DFT results

## decomposition of surface-bound CH2NH to surface-bound CHNH and hydrogen adatom on Ru(10-11)
harmonic transition-state theory on rev-vdW-DF2 results
remark: this method missed its lab check on barriers
log10(kf/s⁻¹) at 200 °C: 12.6
log10(kf/s⁻¹) at 300 °C: 12.7
log10(kf/s⁻¹) at 400 °C: 12.8
log10(k_rev/s⁻¹) at 300 °C, per site at unit coverages: 7.3
log₁₀ of the surface reaction probability per collision from the gas phase at 300 °C: 0.0

## decomposition of surface-bound BH2I to surface-bound BHI and hydrogen adatom on Cu(111)
RPBE//rev-vdW-DF2 results
remark: only an estimate, as no saddle converged; a reactant or product has no intact minimum
apparent activation energy relative to the gas-phase reactant: 0.16 eV

## SiFI3(ads) → SiI3(ads) + F(ads) on Si-terminated tetragonal MoSi2(112)
rev-vdW-DF2 results
remark: this method missed its lab check; the path may rise further; a lower path, on which other bonds change too, may exist; the barrier may be far too high, as the path may not begin at the reactant's lowest pose; only an estimate, as no saddle converged
apparent activation energy relative to the gas-phase reactant: 0.07 eV

## the gas-phase dissociative electron attachment e⁻ + styrene → Ph + C2H3⁻
r²SCAN-D4//ωB97X-D3(BJ) results
remark: not checked against measurements
thermochemical threshold at 0 K: 4.13 eV

## supported Ru_3 cluster on bare MgO(100), lowest heaped or upright form
r²SCAN+rVV10 results
shortest Ru-Ru bond length in the cluster: 2.34 angstrom
closest contact with a surface O atom: 2.15 angstrom
cluster net charge from Bader analysis: -0.28 e
cluster-projected net spin moment, Hirshfeld scheme: 7.6 μ_B
cluster–support adhesion energy, E_adh (gas-phase cluster fixed in the adsorbed geometry as reference, positive for binding): 2.90 eV

## gaseous IrCp(CO)(NCMe), name: (acetonitrile)(carbonyl)(cyclopentadienyl)iridium
ωB97M-V without VV10//ωB97X-D3(BJ) results
permanent dipole moment: 5.66 D

## gaseous Mo(EtCp), name: (ethylcyclopentadienyl)molybdenum
ωB97X-D3(BJ) results
shortest centre–ligand Mo–C bond distance: 2.324 angstrom
center-to-ligand d_max(Mo–C): 2.565 angstrom

## 180° DW on (010) in o-Zr0.929Ti0.071O2 (Pca21), with the tetragonal pattern reversed and the polar layers in register, which is locally Pbca, one random arrangement of 168 sites
r²SCAN+rVV10 results
mean Zr bond length inside a domain: 2.159 angstrom
mean Ti bond length inside a domain: 2.085 angstrom
Zr mean bond length (domain wall): 2.158 angstrom

## single Hf-for-Rh substitution 3.3 Å deep in Si-terminated RhSi(011) (MnP prototype), axes b < a < c
r²SCAN+rVV10 on rescaled rev-vdW-DF2 geometries results
remark: the same calculation in rev-vdW-DF2 missed its lab check on pure metals
substitutional formation energy E_form (Hf supplied by solid hafnium, Rh removed to solid rhodium): 1.22 eV

## gaseous SiH3(dmae), name: (2-dimethylaminoethoxy)silane
CCSD(T)//ωB97X-D3(BJ) results
remark: not checked against measurements
vertical IE: 8.85 eV
adiabatic ionisation potential (AIP) for forming the rearranged cation: 7.59 eV

## the gas-phase dissociative ionization e⁻ + MnBr(CO) → MnBr⁺ + CO + 2 e⁻
r²SCAN-D4//ωB97X-D3(BJ) results
remark: not checked against measurements
thermochemical threshold at 0 K: 8.77 eV

## splitting of SiH2CH3* into CH3* and SiH2* on the C54-TiSi2(111) surface with silicon as the outermost layer
RPBE//rev-vdW-DF2 results
Ea from the adsorbed reactant: 0.85 eV

## N on O's site in amorphous In-Ga-Zn oxide (In:Ga:Zn = 3:2:1), at an O site originally bonded to Zn at 2.01 Å, In at 2.04 Å, In at 2.10 Å, Fermi level at the conduction band minimum, against ½N2 and ½O2
DD-PBE0 results
remark: a learned potential made the glass; not checked against measurements, and a related check on crystals missed; a single hole may be bound too weakly; one site in one model
formation energy of the defect in the 0 charge state: 4.57 eV

## the gas-phase dissociative ionization e⁻ + AlBr3(thf) → AlBr2(thf) + Br⁺ + 2 e⁻, thf: tetrahydrofuran
ωB97M-V//ωB97X-D3(BJ) results
remark: not checked against measurements
thermochemical threshold at 0 K: 16.33 eV

## an isolated pair of neutral K and Se atoms, lowest electronic state found, spin-unrestricted
scalar-relativistic r²SCAN results
⟨S²⟩ value at R = 1.1 Å: 0.75
⟨S²⟩ value at R = 1.2 Å: 0.75
⟨S²⟩ value at R = 1.3 Å: 0.75
⟨S²⟩ value at R = 1.4 Å: 0.75
⟨S²⟩ value at R = 1.5 Å: 0.75
⟨S²⟩ value at R = 1.6 Å: 0.75

## HfZrO4 (space group Pc), F on O's site next to interstitial H, polar orthorhombic phase, Hf and Zr in alternate (001) planes, charge 0, on the O site with 2 Zr at 2.04 to 2.16 Å and 1 Hf at 2.13 Å, atom: O with 2 Zr at 2.14 to 2.15 Å and 2 Hf at 2.16 to 2.27 Å, 4.3 Å from the defect
DFT (r2SCAN) results
QTAIM atomic charge of O in the ground state: -1.34 e
Bader charge difference Δq of O (defective minus pristine crystal): 0.00 e